With HSE06 hybrid DFT, we obtain for rock-salt TaC in Fm-3m (under biaxial strain of -1.5% in the (110) plane) a lowest Γ-point phonon frequency excluding acoustic modes (imaginary reported as negative) of 569.8 cm-1.
With MACE-MPA-0 (machine-learned potential), we obtain for Y2CuZnSb2O2 in P-4m2 a lowest Γ-point phonon frequency excluding acoustic modes (imaginary reported as negative) of 48.89 cm-1.